Relaxed structures from a DFT study of interstitial B near the interface of amorphous HfO2 on amorphous In3GaZn2O8

They can include metastable forms and reference structures, such as a clean host or a free molecule. Learned potentials proposed many of the starting structures, and made any amorphous part.

A periodic cell (BGa10Hf40In30O160Zn20, charge +3), relaxed in HSE06:
261
Lattice="11 0 0 0 11 0 0 0 26.6804" pbc="T T T"
O 7.878 1.559 0.023
In 1.687 9.282 0.227
O 4.319 5.654 0.268
O 4.748 0.03 0.627
Zn 6.876 3.144 0.69
Ga 0.796 4.112 0.706
O 7.241 5.04 0.687
O 3.404 8.215 0.684
O 10.531 5.488 0.936
In 9.72 1.846 0.971
O 0.306 7.879 1.15
Zn 4.692 1.82 1.306
O 7.523 9.827 1.337
O 8.765 7.394 1.604
Zn 6.916 7.801 1.614
In 9.644 9.475 1.743
O 0.568 2.656 1.921
O 0.709 10.259 1.891
O 1.883 5.046 1.981
In 3.628 6.428 2.029
In 4.615 9.508 1.977
In 8.707 5.328 2.183
Zn 7.166 0.422 2.378
In 1.694 0.988 2.442
Ga 0.626 6.442 2.37
O 9.229 0.475 2.541
O 6.405 2.32 2.486
O 9.123 3.296 2.549
O 3.429 2.126 2.71
O 5.295 7.634 2.732
O 3.026 10.379 3.106
O 2.051 7.282 3.224
Zn 2.901 3.876 3.355
O 4.488 5.034 3.547
O 5.735 10.622 3.545
Zn 5.95 3.823 3.638
O 10.318 5.949 3.643
In 1.472 9.137 3.739
In 10.897 3.51 3.926
O 7.434 5.306 3.92
O 10.257 9.13 3.858
Zn 4.205 0.723 4.029
Zn 8.105 2.413 4.004
O 0.626 1.334 4.315
In 9.921 0.112 4.584
In 5.639 6.623 4.644
In 9.282 7.452 4.688
O 7.3 8.038 4.721
O 1.686 4.046 4.821
O 7.96 0.657 4.949
O 9.396 3.405 5.32
In 6.615 9.864 5.336
O 6.734 3.106 5.471
O 3.456 1.339 5.619
Ga 7.902 4.639 5.716
O 3.765 6.94 5.685
O 1.787 9.269 5.769
In 1.506 1.145 6.305
In 2.548 5.297 6.258
O 6.328 5.602 6.319
O 4.705 9.709 6.322
O 10.646 0.049 6.542
O 9.848 8.012 6.561
Ga 3.3 8.488 6.558
In 7.547 1.42 6.932
Zn 5.41 3.535 6.948
Ga 4.229 0.372 7.032
Zn 0.311 9.178 7.046
O 8.955 5.335 7.101
O 7.406 10.338 7.188
O 5.542 1.563 7.454
O 3.808 4.336 7.525
O 0.949 5.505 7.488
In 10.526 3.968 7.718
O 0.805 2.277 7.929
Ga 9.13 7.002 7.891
O 2.668 0.254 7.953
O 9.025 2.342 7.976
Zn 6.266 6.072 8.164
O 2.756 8.106 8.268
In 10.223 0.58 8.577
O 7.525 7.495 8.693
O 6.326 4.106 8.762
O 0.421 9.783 8.899
Zn 1.428 6.709 9.011
In 7.005 9.598 9.074
O 10.362 6.993 9.263
Zn 2.08 1.933 9.401
Zn 5.425 1.306 9.505
O 5.016 10.38 9.538
In 4.28 4.463 9.596
In 2.545 9.761 9.579
O 7.304 1.3 9.704
O 8.984 10.047 9.726
In 7.967 3.363 9.782
O 9.954 4.241 9.762
O 5.243 6.408 9.846
O 3.965 2.448 9.882
O 2.629 5.662 10.257
Ga 10.451 8.793 10.272
O 10.385 1.214 10.511
O 1.264 8.035 10.719
O 2.288 0.447 10.77
Ga 9.766 5.907 10.782
In 6.973 7.028 11.019
O 6.607 9.037 11.129
O 1.621 2.968 11.179
O 7.981 5.253 11.172
In 3.759 7.167 11.168
In 8.485 0.584 11.252
O 9.137 7.661 11.316
O 3.541 9.14 11.521
Ga 5.143 10.105 11.538
In 10.586 3.029 11.604
Zn 0.716 0.381 11.846
O 8.5 2.7 11.788
In 3.552 1.906 11.935
O 4.04 4.07 12.085
In 2.017 4.781 12.109
O 10.767 9.691 12.095
O 5.421 0.866 12.178
O 10.85 5.215 12.151
O 5.393 6.746 12.564
In 1.308 8.335 12.801
Zn 8.054 4.213 12.924
O 8.018 10.672 13
In 9.103 8.79 13.089
O 10.846 1.523 13.17
O 2.602 6.606 13.161
Ga 4.974 5.081 13.269
O 2.659 1.023 13.607
O 5.198 9.847 13.654
O 6.392 4.083 13.791
O 10.689 7.489 13.854
O 1.245 3.951 13.953
Zn 5.872 8.047 14.019
O 7.726 7.708 14.081
Hf 6.385 0.38 14.214
O 9.207 4.61 14.42
Hf 10.982 5.589 14.373
Zn 3.391 10.367 14.374
Zn 9.83 0.754 14.717
Hf 1.223 2.049 14.697
O 2.237 8.772 14.68
O 4.348 5.298 15.012
O 5.249 1.915 15.085
Hf 3.181 6.997 15.336
O 0.561 0.004 15.413
O 8.128 0.38 15.382
Zn 8.305 6.718 15.568
O 10.463 2.455 15.678
O 4.916 7.995 15.717
Hf 5.868 3.88 15.761
O 1.512 5.946 15.81
O 2.505 2.373 16.25
O 5.884 10.734 16.181
O 10.03 5.942 16.263
O 7.532 2.772 16.362
Hf 9.267 3.875 16.434
O 7.032 5.398 16.398
O 3.187 10.674 16.364
Hf 1.38 9.751 16.678
Hf 4.389 1.212 16.82
O 7.685 7.924 17.07
Hf 7.875 0.893 17.302
O 2.566 7.807 17.303
O 10.868 8.263 17.335
Hf 5.891 8.939 17.27
O 4.722 3.396 17.36
O 0.185 4.115 17.605
Hf 0.66 6.374 17.628
O 9.603 10.666 17.669
Hf 2.041 3.276 17.94
O 8.684 4.616 18.247
O 5.998 1.266 18.281
O 9.265 2.03 18.313
Hf 9.127 8.794 18.323
Hf 7.115 5.983 18.362
O 5.346 7.293 18.394
O 7.324 10.051 18.488
O 1.412 10.605 18.523
O 3.415 1.851 18.689
O 2.247 5.177 18.711
O 4.686 9.771 18.781
O 0.901 2.085 19.098
Hf 3.565 8.052 19.192
Hf 10.534 0.508 19.303
Hf 5.254 2.951 19.406
Hf 10.112 3.644 19.434
O 6.123 4.714 19.432
O 10.735 5.865 19.517
O 8.396 7.159 19.458
O 1.536 7.703 19.752
O 10.196 9.364 19.948
Hf 2.652 0.541 20.083
Hf 6.252 10.951 20.128
O 6.841 2.206 20.477
Hf 1.585 5.762 20.618
O 3.752 6.66 20.653
O 4.601 1.029 20.759
O 9.925 1.945 20.762
O 8.809 4.473 20.796
O 3.009 9.579 20.781
O 0.786 0.107 21.015
O 0.598 3.982 20.993
O 8.026 10.847 21.006
O 4.34 3.671 21.128
Hf 9.376 6.37 21.105
Hf 0.815 9.022 21.218
O 2.385 1.897 21.645
O 5.891 9.581 21.688
Hf 7.51 3.387 21.889
O 0.192 6.986 21.89
Hf 0.446 2.14 22.044
O 8.043 7.655 21.986
Hf 4.458 5.461 22.15
O 6.49 5.122 22.353
O 2.354 5.614 22.498
Hf 8.048 9.599 22.492
Hf 4.151 2.162 22.648
Hf 4.128 9.167 22.67
O 10.118 9.405 22.768
O 2.091 8.552 22.869
O 8.983 5.539 23.07
O 4.084 0.087 23.185
O 6.199 2.267 23.183
O 8.818 2.692 23.34
O 5.036 7.21 23.325
Hf 7.273 6.598 23.614
O 0.557 0.694 23.691
O 4.195 4.087 23.653
O 0.415 3.26 23.77
Hf 1.441 6.866 23.787
O 7.28 8.584 24.247
O 8.495 10.945 24.251
Hf 9.753 4.282 24.485
O 3.205 1.952 24.576
Hf 10.445 10.248 24.587
Hf 7.471 1.798 24.677
O 4.026 9.159 24.808
O 10.986 5.944 24.914
O 2.911 6.305 24.98
O 6.14 0.255 25.104
O 6.166 5.776 25.234
O 0.564 8.506 25.221
Hf 4.074 0.161 25.275
Hf 1.121 1.879 25.256
O 7.783 3.924 25.291
O 8.443 6.168 25.54
Hf 3.87 4.164 25.61
Hf 4.605 7.281 25.583
B 7.356 5.227 25.942
Hf 7.271 9.769 25.916
O 10.693 0.618 26.149
O 2.226 0.178 26.182
O 10.534 3.219 26.167
O 9.286 9.135 26.151
O 2.117 3.499 26.278
Hf 10.099 7.171 26.311
O 5.144 2.87 26.429
O 6.031 8.326 26.619

A periodic cell (BGa10Hf40In30O160Zn20, charge +3), relaxed in HSE06:
261
Lattice="11 0 0 0 11 0 0 0 26.6804" pbc="T T T"
O 7.875 1.569 0.005
O 4.307 5.654 0.29
In 1.698 9.248 0.258
O 4.928 10.977 0.591
Zn 6.906 3.202 0.676
Ga 0.78 4.107 0.729
O 7.191 5.178 0.734
O 3.415 8.182 0.68
O 10.516 5.465 0.946
In 9.717 1.811 0.968
O 0.32 7.829 1.152
Zn 4.814 1.763 1.309
O 7.516 9.877 1.326
Zn 6.823 7.24 1.361
O 8.742 7.37 1.53
In 9.564 9.438 1.778
O 0.602 2.584 1.864
In 4.801 9.412 1.916
O 0.651 10.207 1.881
In 1.829 0.902 2.039
O 1.858 5.01 2.035
In 3.596 6.39 2.071
In 8.78 5.309 2.247
Zn 7.183 0.421 2.427
Ga 0.626 6.435 2.409
O 6.459 2.339 2.465
O 9.171 3.274 2.538
O 9.226 0.48 2.552
O 3.465 2.07 2.633
O 5.347 7.503 2.686
O 3.079 10.302 2.916
O 2.05 7.286 3.247
Zn 2.925 3.776 3.364
O 5.745 10.583 3.549
O 4.477 4.976 3.578
Zn 5.954 3.785 3.668
O 10.302 6.005 3.665
In 1.487 9.181 3.689
In 10.977 3.325 3.91
O 7.44 5.271 3.915
O 10.241 9.121 3.859
Zn 4.132 0.617 3.97
Zn 8.147 2.399 4.005
O 0.687 1.265 4.262
In 9.961 0.104 4.574
In 5.661 6.591 4.647
In 9.296 7.471 4.748
O 1.716 3.972 4.837
O 7.3 8 4.802
O 7.985 0.635 4.947
O 9.447 3.391 5.296
In 6.63 9.852 5.342
O 6.78 3.083 5.471
O 3.481 1.313 5.569
Ga 7.94 4.622 5.704
O 3.787 6.927 5.678
O 1.815 9.293 5.723
In 2.567 5.276 6.238
In 1.527 1.163 6.265
O 6.341 5.552 6.323
O 4.716 9.705 6.316
O 10.67 0.06 6.542
Ga 3.309 8.485 6.527
O 9.882 8.049 6.601
In 7.564 1.414 6.923
Zn 5.443 3.551 6.949
Ga 4.245 0.38 6.999
Zn 0.367 9.202 7.045
O 8.993 5.36 7.063
O 7.41 10.339 7.196
O 5.553 1.57 7.444
O 3.821 4.326 7.521
O 0.974 5.507 7.475
In 10.547 3.974 7.705
O 2.69 0.277 7.936
O 0.824 2.283 7.911
Ga 9.154 7.012 7.901
O 9.034 2.352 7.97
Zn 6.287 6.073 8.16
O 2.742 8.126 8.236
In 10.249 0.591 8.568
O 7.542 7.491 8.696
O 6.339 4.113 8.771
O 0.448 9.799 8.906
Zn 1.445 6.714 8.998
In 7.022 9.604 9.081
O 10.385 6.993 9.271
Zn 2.104 1.937 9.382
Zn 5.432 1.31 9.486
O 5.024 10.383 9.547
In 4.289 4.471 9.59
In 2.574 9.778 9.566
O 7.311 1.298 9.706
O 9.004 10.051 9.726
In 7.981 3.36 9.778
O 9.962 4.25 9.753
O 5.25 6.421 9.84
O 3.981 2.456 9.885
O 2.639 5.67 10.255
Ga 10.473 8.802 10.271
O 10.395 1.223 10.506
O 1.284 8.041 10.722
O 2.302 0.458 10.764
Ga 9.775 5.912 10.783
In 6.98 7.032 11.018
O 6.623 9.045 11.136
O 1.631 2.977 11.174
O 7.991 5.259 11.176
In 3.764 7.176 11.169
In 8.499 0.586 11.251
O 9.147 7.667 11.314
O 3.554 9.15 11.523
Ga 5.156 10.114 11.54
In 10.597 3.035 11.596
Zn 0.727 0.389 11.838
O 8.511 2.705 11.786
In 3.559 1.913 11.934
O 4.044 4.078 12.09
In 2.023 4.789 12.109
O 10.777 9.698 12.096
O 5.427 0.872 12.193
O 10.856 5.219 12.153
O 5.399 6.755 12.566
In 1.312 8.341 12.803
Zn 8.057 4.214 12.923
O 8.027 10.684 13.005
In 9.106 8.796 13.085
O 10.854 1.529 13.169
O 2.606 6.614 13.169
Ga 4.978 5.09 13.272
O 2.663 1.033 13.611
O 5.203 9.855 13.669
O 6.396 4.093 13.798
O 10.692 7.494 13.854
O 1.25 3.96 13.957
Zn 5.873 8.053 14.027
O 7.729 7.725 14.092
Hf 6.385 0.392 14.215
O 9.205 4.617 14.425
Hf 10.979 5.593 14.374
Zn 3.392 10.376 14.379
Zn 9.827 0.767 14.715
Hf 1.224 2.058 14.697
O 2.236 8.782 14.688
O 4.347 5.309 15.015
O 5.245 1.926 15.094
Hf 3.177 7.004 15.341
O 0.556 0.015 15.422
O 8.124 0.401 15.386
Zn 8.299 6.732 15.578
O 10.464 2.47 15.68
O 4.91 8.006 15.726
Hf 5.863 3.893 15.766
O 1.506 5.955 15.82
O 5.887 10.752 16.199
O 2.498 2.386 16.259
O 10.023 5.952 16.268
O 7.525 2.785 16.372
Hf 9.262 3.884 16.44
O 7.02 5.415 16.405
O 3.185 10.687 16.372
Hf 1.378 9.762 16.683
Hf 4.383 1.229 16.828
O 7.671 7.938 17.083
Hf 7.859 0.902 17.307
O 2.555 7.82 17.315
O 10.855 8.277 17.347
Hf 5.876 8.954 17.282
O 4.72 3.411 17.369
O 0.167 4.127 17.618
Hf 0.643 6.386 17.631
O 9.585 10.678 17.676
Hf 2.024 3.29 17.947
O 5.985 1.282 18.299
O 9.254 2.043 18.321
O 8.669 4.631 18.255
Hf 9.112 8.808 18.333
Hf 7.1 5.997 18.371
O 5.33 7.307 18.408
O 7.309 10.063 18.507
O 1.402 10.617 18.531
O 3.404 1.871 18.7
O 2.226 5.191 18.722
O 4.666 9.785 18.794
O 0.891 2.097 19.108
Hf 3.549 8.065 19.203
Hf 10.522 0.524 19.305
Hf 5.239 2.969 19.419
Hf 10.089 3.66 19.446
O 6.115 4.729 19.451
O 10.714 5.884 19.53
O 8.374 7.175 19.474
O 1.518 7.725 19.77
O 10.177 9.39 19.959
Hf 2.638 0.558 20.088
Hf 6.234 10.968 20.144
O 6.822 2.233 20.495
Hf 1.559 5.78 20.625
O 3.724 6.663 20.66
O 4.583 1.046 20.778
O 9.913 1.954 20.771
O 8.791 4.491 20.81
O 2.995 9.598 20.802
O 0.774 0.125 21.024
O 0.58 3.993 21.002
O 7.996 10.872 21.035
O 4.329 3.692 21.149
Hf 9.347 6.391 21.121
Hf 0.791 9.042 21.23
O 2.37 1.918 21.65
O 5.858 9.602 21.707
Hf 7.461 3.439 21.901
O 0.161 7.006 21.904
Hf 0.432 2.154 22.045
O 8.024 7.691 22.006
Hf 4.417 5.481 22.171
O 6.448 5.175 22.368
O 2.318 5.634 22.513
Hf 8.017 9.633 22.526
Hf 4.126 2.176 22.666
Hf 4.095 9.204 22.687
O 10.095 9.43 22.785
O 2.062 8.571 22.883
O 8.932 5.56 23.086
O 4.054 0.113 23.221
O 6.163 2.316 23.193
O 8.762 2.751 23.366
O 4.982 7.252 23.351
Hf 7.236 6.653 23.629
O 0.576 0.704 23.715
O 4.151 4.099 23.674
O 0.374 3.279 23.774
Hf 1.404 6.887 23.797
O 7.239 8.625 24.273
O 8.486 10.987 24.269
Hf 9.714 4.314 24.507
O 3.166 1.95 24.608
Hf 10.424 10.264 24.604
Hf 7.437 1.812 24.682
O 10.943 5.976 24.919
O 3.948 9.201 24.861
O 6.111 0.27 25.04
O 2.868 6.319 25
O 6.128 5.796 25.243
O 0.57 8.549 25.247
Hf 4.075 0.189 25.325
Hf 1.089 1.94 25.253
O 7.76 3.955 25.396
O 8.402 6.208 25.536
Hf 3.873 4.166 25.636
Hf 4.534 7.306 25.593
B 7.323 5.28 25.95
Hf 7.229 9.815 25.979
O 9.259 9.149 26.142
O 10.739 0.62 26.156
O 10.51 3.22 26.162
O 2.097 3.548 26.271
Hf 10.072 7.194 26.343
O 5.165 2.861 26.422
O 2.309 0.308 26.499
O 6.005 8.316 26.649
